Formula	System	Method	Remark	Enthalpy relative to the separated reactants at 298 K [kJ mol⁻¹]
reactant complex (RC) for the ligand-exchange reaction Ni(CH3)Cl + Al(CH3)3 → Ni(CH3)2 + Al(CH3)2Cl in the gas phase	triplet state	PBE0-D3(BJ)//ωB97X-D3(BJ)	not checked against measurements	-124.5
pre-reactive complex in the gas-phase reaction of Ti(CH3)Cl3 with (CH3)3CNH2 forming Ti((CH3)3CNH)(CH3)Cl2 and HCl	total electron spin 0	ωB97M-V//ωB97X-D3(BJ)	not checked against measurements	-68.6
ligand-exchange intermediate for HfCl4(g) + Ga(CH3)3(g) → Hf(CH3)Cl3(g) + Ga(CH3)2Cl(g)	S = 0, old bonds retained and new bonds formed, not on the reaction path	PW6B95-D3(BJ)//ωB97X-D3(BJ)	not checked against measurements	-44.5
entrance-channel complex for gas-phase formation of Ta(GeH2I)I4 from TaI5 and GeH2 by insertion	total electron spin 0	ωB97M-V//ωB97X-D3(BJ)	not checked against measurements	-129.8
product complex of the vapor-phase ligand redistribution BCl2CH3 + Al(CH3)3 → BCl(CH3)2 + Al(CH3)2Cl	total electron spin 0	PW6B95-D3(BJ)//ωB97X-D3(BJ)	not checked against measurements	-152.0
the reactant complex of the gas-phase insertion YCl3 + SiF2 → Y(SiClF2)Cl2	singlet	PW6B95-D3(BJ)//ωB97X-D3(BJ)	not checked against measurements	-112.6
ligand-exchange intermediate for Ni(C2H5)Cl(g) + Zn(C2H5)2(g) → Ni(C2H5)2(g) + Zn(C2H5)Cl(g)	on the singlet surface, new bonds made with the old ones still present	r²SCAN-D4//ωB97X-D3(BJ)	not checked against measurements	-146.8
the reactant complex of the gas-phase ligand exchange InCl3 + BBr3 → InBrCl2 + BBr2Cl	singlet	r²SCAN-D4//ωB97X-D3(BJ)	not checked against measurements	-31.7
initial complex formed between Zr(NH2)3Cl and NH3 in the gas phase before protolytic cleavage to Zr(NH2)4 and HCl	total electron spin 0	PW6B95-D3(BJ)//ωB97X-D3(BJ)	not checked against measurements	-54.9
reactant complex of the gas-phase abstraction Ni(tmeda)Cl2 + F → Ni(CH3N(CH2)CH2CH2N(CH3)CH3)Cl2 + HF	doublet; tmeda: tetramethylethylenediamine	PBE0-D3(BJ)//ωB97X-D3(BJ)	not checked against measurements; spin-contaminated	-185.0
adduct Co(acac)2·(CH3)3CNH2 preceding the gas-phase protolysis to Co((CH3)3CNH)(acac) + Hacac	quartet; Hacac: acetylacetone (enol), acac: acetylacetonate	ωB97M-V//ωB97X-D3(BJ)	not checked against measurements	-60.2
reactant complex of the gas-phase protolysis MoHCp2F + HF → MoCp2F2 + H2	total electron spin 0	PBE0-D3(BJ)//ωB97X-D3(BJ)	not checked against measurements	-66.0